LAK on r²SCAN geometries gives an O atom (bonded to 1 In, 1 Ga and 1 Zn; 2.50 Å from the defect) at an O vacancy holding two H (charge 0; as two H on metals; the missing O was bonded to 2 In, 1 Ga and 1 Zn; nearest metals In at 2.1 Å, Zn at 2.2 Å, Ga at 2.3 Å, In at 2.6 Å and Zn at 3.0 Å) in am-InGaZnO$_4$ (remark: such values missed their lab check; a learned potential made the glass) a ¹⁷O C_Q of 3.66 MHz.